First-principles data

crystal & symmetry & system & theory & remark & result \\
\hline
Hf5RhRu4 & P4/mmm, No. 123 & +2% biaxial strain in the (001) plane & hybrid DFT (HSE06) & - & calculated energy gap 0.0 eV \\
Mn5Tl2Al & I4/mmm & - & DFT (PBEsol) & not the ground state & bulk elastic modulus 117 GPa \\
Y4Pt4GaSn & P4/mnc, No. 128 & - & OFR2 & doubtful: it includes the strain energy of another functional's geometry & ΔE relative to the P4/m configuration -3.461 meV per atom \\
Pb4Sn2S3Se3 & Cm & -1% biaxial strain in the (100) plane & DFT (r2SCAN) & - & E_strained − E_unstrained 0.953 meV per atom; average in-plane normal stress (+ tensile, − compressive) -0.431 GPa \\
CoAu5Ga2Bi2 & P3m1, No. 156 & - & DFT (PBEsol) & - & E_f 0.0 eV atom⁻¹ \\
Co6PdFe & Pmm2, No. 25 & - & DFT (PBEsol) & - & magnetization M 1.6 μB/atom \\
Mn2Co3Pt2Ni & I-4m2 & - & hybrid DFT (HSE06) & - & magnetization M 1.9 μB/atom \\
Pt10CoNi & P2/m, No. 10 & - & DFT (r2SCAN) & not the ground state; doubtful & density of states within about 0.4 eV of the Fermi energy 0.893 states/eV per atom; largest local spin magnetic moment μ_spin 2.400 Bohr magnetons \\
GeW4Se10 & P-3m1, No. 164 & - & rev-vdW-DF2 & - & volume per atom 21 Å³ per atom \\
Mg5AgIn & P4/mmm, No. 123 & - & GAM & - & E_f 0.1 eV atom⁻¹ \\
Al4SnSiS2 & I-4, No. 82 & - & PET-OMat-S (machine-learned potential) & - & E_f -0.3 eV atom⁻¹ \\
Ni2AuCuIn8 & P422, No. 89 & - & vdW-DF3-opt2 & - & calculated energy gap 0.0 eV \\
copper molybdate-III & P-1, No. 2 & - & PBEsol+SOC & not the ground state; doubtful & magnetization M 0.0 μB/atom \\
ZnHg6Te7 & R3m & - & DFT (r2SCAN) & - & E_f -0.2 eV atom⁻¹ \\
Hg3Zn3SeTe5 & P3m1 & - & DFT (r2SCAN) & - & volume per atom 31 Å³ per atom \\
BeZn4Te5 & I-4, No. 82 & on the lattice of BeCd4Te5 & DFT (PBEsol) & - & Hill-averaged shear modulus GH 21.65 GPa; E_VRH 49.49 GPa; stiffness matrix element C11 48.77 GPa; stiffness matrix element C12 8.83 GPa; stiffness matrix element C13 11.65 GPa \\